First-principles data

| formula | method | remark | log10 of the forward rate constant in s⁻¹ (200 °C) | log10 of the forward rate constant in s⁻¹ (300 °C) | log10 of the forward rate constant in s⁻¹ (400 °C) | log10 of the backward rate constant in s⁻¹ (300 °C, per site at unit coverages) |
|---|---|---|---|---|---|---|
| reaction Zr(CH3C(CH2)CH3)Cp2Cl* → ZrCp2Cl* + CH3C(CH2)CH3* on Al-terminated D023-ZrAl3(110) | harmonic transition-state theory on r2SCAN+rVV10//rev-vdW-DF2 | the same calculation in rev-vdW-DF2 missed its lab check on barriers; no saddle was found on the path | 11.5 | 12.0 | 12.3 | 5.8 |